Simulation summary

With rev-vdW-DF2//r2SCAN+rVV10, we obtain for the etch step (*O)SiCl3 + HCl(g) → *OH + SiCl4(g) (HCl breaking the last Si-O back bond; once the site has reacted with 1 HCl) on hydroxylated α-quartz SiO2(0001) (9.7 geminal silanols/nm²) (lateral cell size: 1.44 nm²) (remark: r2SCAN+rVV10 missed its lab check on barriers; a higher saddle may lie on the way) an activation barrier (from the adsorbed state) of 2.08 eV, a transition-state energy (relative to the separated reactants) of 1.75 eV and a reverse barrier (from the adsorbed products) of 2.31 eV.